Simulation summary

compound & space group & system & theory & volume [Å³ per atom] \\
\hline
monoclinic BiSc₅SiSe₃S₂ & Cm & - & PET-OMat-S (machine-learned potential) & 21.7 \\
hexagonal calcium nickel silicide CaNi₃Si₂ & P6/mmm & +1% biaxial strain in the (10-10) plane & PET-OMat-S (machine-learned potential) & 14.2 \\